Computed values

[r2SCAN+D3(BJ)-ATM] KAgSe (P4/nmm): calculated band gap = 1.0 eV
[DFT-HSE06] Zn₃HgCd₂S₆ (No. 156), neutral Li interstitial, 36-site supercell (remark: doubtful: the k-mesh, or the interpolation on it, may be too coarse): calculated widest gap near the Fermi level = 1.831 eV
[r2SCAN+D3(BJ)] NbPtS3Se (Pm), neutral S vacancy (site 3 of 3), 24-atom cell: mean outward shift of the defect site's first shell of neighbours = -0.045 Å, largest shift of a host atom = 0.339 Å
[DFT-r2SCAN] CoNiGe (Pmc21), (100) surface, 9.4 Å film: density of states within about 0.2 eV of the Fermi level = 0.554 states/eV per atom, spin polarisation near the Fermi level = -13.13 %, largest spin moment on one atom = 1.746 μB
[PBEsol+DMFT] RhVAs (No. 62), (100) face, d_slab = 9.1 Å: largest lasting moment of a d shell in the paramagnet = 0.736 μB, largest instantaneous moment of a d shell = 2.076 μB, mass enhancement of the quasiparticles = 1.461
[DFT-HSE06] Pd2B (Pnnm), N substituting for B, 1 in 8: density of states within about 0.4 eV of the Fermi level = 0.202 states/eV per atom
[GLLB-SC] TlHBr₂ (No. 140): mean electron mass = 0.36 electron masses
[vdW-DF3-opt2] Au2CuSn3 (P6322), (11-20) surface, 11.1 Å film: density of states within about 0.2 eV of the Fermi level = 0.509 states/eV per atom
[DFT-PBEsol] ordered BaNiSi₁.₅Ge₀.₅ (No. 6): density = 5.729 g/cm³, mean distance to the nearest neighbour = 2.593 Å, mean distance from Ge to its 3 nearest neighbours = 2.534 Å, mean distance from Si to its 3 nearest neighbours = 2.426 Å
[SCAN+rVV10] Bi₃Sr₄Ba₂O₂ (No. 139): calculated band gap = 0.0 eV
[r2SCAN+D3(BJ)] WTaO₄ (No. 8), 2D form, 1 ML: work function = 7.3 eV
[PET-OMat-S (machine-learned potential)] AlWNbTi (No. 216): lowest optical phonon at the zone centre (negative if imaginary) = 151.1 cm⁻¹